formula & space group & method & net magnetization [μ_B/atom] \\
\hline
CsLiAuSCl & Pnma, no. 62 & r²SCAN & 0.0 \\